Calculated properties

r2SCAN gives tetragonal ZrKRb2OF5 (I4mm, No. 107) an abs(CQ) for K of 1.38 MHz, a highest ν_NQR(K) of 0.689 MHz, a Zr-site Vzz of -10.2 ×10²¹ V/m², an asymmetry parameter of the electric field gradient at Zr of 0.00, an abs(CQ) for Zr of 43.5 MHz and a highest ν_NQR(Zr) of 13.1 MHz.